{"compound": "indium gallium zinc oxide", "system": "O primary knock-on atom (PKA), layered Ga/Zn-ordered phase, axes b < a < c, first shell 1 Ga and 3 In, N = 182, 0 K, initial velocity along [1 -0.25 -0.31], 65° from the nearest neighbour bond, O atom 4.5 Å along the track at 0.7 Å impact parameter, one trajectory, recoil energy 13.1 eV", "method": "r2SCAN molecular dynamics", "remark": "may be off, as a trajectory didn't conserve energy well", "d_min(In–In) reached in the cell [angstrom]": 3.13, "minimum In–O distance reached in the cell [angstrom]": 1.79, "minimum In–Zn distance reached in the cell [angstrom]": 3.22, "d_min(O–O) reached in the cell [angstrom]": 1.27, "minimum O–Zn distance reached in the cell [angstrom]": 1.69, "d_min(Zn–Zn) reached in the cell [angstrom]": 2.93}